Simulation summary

| crystal | system | theory | remark | NQCC C_Q for ¹⁷O [MHz] |
|---|---|---|---|---|
| a-InGaZnO$_4$ (cooling rate 3 K/ps) | O atom (bonded to 2 In and 1 Ga; 3.35 Å from the defect) at an O vacancy holding one H (charge -1; as H on metal; the missing O was bonded to 2 Ga and 1 Zn; nearest metals Zn at 1.4 Å, Ga at 1.4 Å, Ga at 2.0 Å, Zn at 3.4 Å and Zn at 3.7 Å) | HSE06 on r²SCAN geometries | such values missed their lab check; a learned potential made the glass; it may ionize in a larger cell; metals trap two of the electrons, and in HSE06 such forms are almost never as stable as charge +1 | 3.64 |